First-principles data

| Crystal | Space group | Method | Result |
|---|---|---|---|
| C₆H₁₅NO₄ | P-3 | r²SCAN+rVV10 | ΔE(VB1–VB2) 0.00 eV |
| Ir₂La₃Mg | Ibam | DFT (r2SCAN) | shortest Mg–Ir distance 2.67 Å; shortest La–Ir distance 2.90 Å |
| CuH₄MgNa | P2₁/m | DFT (r2SCAN) | mean Bader charge on sodium atoms 0.85 e; mean Bader charge on magnesium atoms 1.68 e; mean Bader charge on copper atoms -0.08 e; mean Bader charge on hydrogen atoms -0.61 e |
| O₁₃P₄Y₂ | C222₁ | DFT (r2SCAN) | C11 154 GPa; C12 21.9 GPa; C13 30.1 GPa; C22 136 GPa; C23 66.7 GPa; C33 162 GPa |
| Ni₇P₄Sc₃ | C2/m | DFT (r2SCAN) | plasma energy 1.98 eV; rms Fermi velocity ⟨v_F²⟩^(1/2) 1.83 ×10⁵ m/s; interconnect figure of merit ρλ 26.2 ×10⁻¹⁶ Ω m²; smallest intraband plasma frequency 1.63 eV; largest principal plasma frequency 2.26 eV; best-axis ρλ 19.9 ×10⁻¹⁶ Ω m² |
| BiLa₆Sn | P4/mmm | DFT (r2SCAN) | C11 67.0 GPa; C12 33.6 GPa; C13 33.9 GPa; C33 66.7 GPa; C44 30.0 GPa; C66 29.9 GPa |
| V3MoCr4 | Pmmm | DFT (r2SCAN) | heat of formation 0.0 eV per atom |
| BaGa2Si2 | Pnma | DFT (r2SCAN) | Ba 5p electron count per atom (filled states) 5.9; normalized first moment of the occupied Ba 5p projected density of states about EF -14.20 eV; Ga 4s electron count per atom (filled states) 1.1; normalized first moment of the occupied Ga 4s projected density of states about EF -7.22 eV; Ga 4p electron count per atom (filled states) 2.3; normalized first moment of the occupied Ga 4p projected density of states about EF -4.00 eV |
| CaGe₂Rh₄ | P4₂/mnm | DFT (r2SCAN) | density of states at the Fermi energy 0.62 per eV per atom |
| CN₂O₂Tm₂ | P-3m1 | DFT (r2SCAN) | Tm 5d electron count per atom (filled states) 1.2; centroid of the occupied Tm 5d PDOS (E_VBM = 0) -3.06 eV; C 2p electron count per atom (filled states) 1.9; centroid of the occupied C 2p PDOS (E_VBM = 0) -4.60 eV; O 2p electron count per atom (filled states) 4.9; centroid of the occupied O 2p PDOS (E_VBM = 0) -2.24 eV |
| FeO₃Sr₂ | Immm | hybrid DFT (HSE06) | calculated Eg 2.5 eV |
| Cu₂NiS₄Sn | C2 | DFT (r2SCAN) | Ni quadrupolar coupling magnitude 25.1 MHz; max. NQR freq. (Ni) 12.9 MHz; Vzz at the Sn nucleus 2.03 ×10²¹ V/m²; EFG asymmetry parameter η at the Sn site 0.46 |